1. dried amorphous SiO2, with strained, exposed Si and 1.4 free OH per nm², C atom (in C6H15O3Si; bonded to 3 H and C; one of 3 alike) of reacted Si(OEt)4 (split into C6H15O3Si (on O) and C2H5O (on Si)), coverage 0.69 per nm²: r²SCAN+rVV10 (remark: one small patch, and a learned potential made the glass; the surface is metastable, as it has a lower form; other products may be lower) bond length C-H 1.09 Å, bond length C-C 1.51 Å, height above the adsorbate-free surface's top heavy atom 1.3 Å